First-principles data

Q: What does N12 give for P_Ni^× in NiYP (P63/mmc) (36-atom cell, from the pure elements) (remark: doubtful: it includes the strain energy of another functional's geometry)?
A: The formation energy is 1.24 eV.

Task: estimate the r²SCAN-L result for Pd6Ge2As (P31m).
Answer: density of states within about 0.4 eV of the Fermi level 0.265 states/eV per atom